{"compound": "amorphous InGaZnO4 of low density (5.24 g/cm³)", "system": "Zn atom (bonded to 4 O at 1.94 to 2.10 Å) (the lower in coupling of 2 such), defect-free, quenched sample 6", "method": "HSE06 on r2SCAN geometries", "remark": "such values missed their lab check; a learned potential made the glass; the sign means little, as η is near 1", "⁶⁷Zn quadrupolar coupling constant C_Q [MHz]": 17.9}